- RhIn2 [P4/mmm]: r2SCAN+rVV10 mean density of states in a window of roughly ±0.2 eV centred on E_F 0.465 states/eV per atom, average electron speed at the Fermi level 7.477 10⁵ m/s
- AgSn2 [I4/mcm]: HSE mean density of states in a window of roughly ±0.2 eV centred on E_F 0.394 states/eV per atom
- ZrWGe₂Si₂ [P4mm]: HSE03+SOC mean density of states in a window of roughly ±0.2 eV centred on E_F 0.238 states/eV per atom
- Ta₃Au [Cmmm]: HSE mean density of states in a window of roughly ±0.2 eV centred on E_F 0.644 states/eV per atom, average electron speed at the Fermi level 4.389 10⁵ m/s
- NiAgTe [P4/nmm], on the lattice of NiCuTe: GGA-PBEsol mean density of states in a window of roughly ±0.2 eV centred on E_F 0.407 states/eV per atom, isotropically averaged Drude plasma energy 5.054 eV, in-plane Drude plasma frequency 5.289 eV, c-axis Drude plasma frequency 4.548 eV, (ρλ)_avg over directions 12.03 10⁻¹⁶ Ω m², bulk resistivity × MFP, basal plane 11.05 10⁻¹⁶ Ω m²
- CaLa₂Zn [P4/mmm], +1.6% biaxial strain in the (100) plane, other dimensions held: PBEsol+D3(BJ) mean density of states in a window of roughly ±0.2 eV centred on E_F 0.961 states/eV per atom, average electron speed at the Fermi level 2.491 10⁵ m/s, strain energy per atom 2.893 meV per atom, average in-plane stress (tensile positive) 1.070 GPa
- Hf2S [P63/mmc], -1.2% uniaxial strain along [11-20]: optPBE-vdW (remark: doubtful) mean density of states in a window of roughly ±0.2 eV centred on E_F 0.491 states/eV per atom
- CaIrSn [P4/nmm], at 6 GPa: SCAN+rVV10 mean density of states in a window of roughly ±0.2 eV centred on E_F 0.435 states/eV per atom